Simulation summary

r2SCAN with HSE06 band edges predicts that the point defect Al_i in ferroelectric orthorhombic hafnium(IV) oxide (remark: a lower state may be missing; the host's gap may be too narrow) has a (3+/+) CTL above the VBM of 4.58 eV and a (3+/+) CTL below the CBM of 1.50 eV.
DFT-r2SCAN predicts that Zn on Al's site next to Zn on Al's site in wurtzite AlN (P63mc) (in its lowest form at each charge) (remark: the spin is unsure; its two charges lie on unlike sites or axes; one charge would lose its carrier to a band; not checked against measurements) has a (+/0) CTL above the VBM of -0.02 eV, a pressure coefficient of the energy separation from the VBM up to the (+1/0) level of -1 meV/GPa and a pressure derivative of the (+1/0) level depth below the conduction-band minimum of 44 meV/GPa.
r2SCAN+rVV10 on r2SCAN geometries predicts that an extra Ir atom in amorphous AlN (mean over cells' lowest sites) (remark: not checked against measurements; a learned potential made the glass; charge or spin leaves the guest in some cells) has a (2+/+) CTL above the VBM of 0.19 eV.
DFT-HSE06 predicts that Be on Hf's site in HfSiO4 (I41/amd) (remark: a charge may not be stable; the host's gap may be too narrow) has a (3+/2+) CTL above the VBM of 0.22 eV and a (3+/2+) CTL below the CBM of 7.03 eV.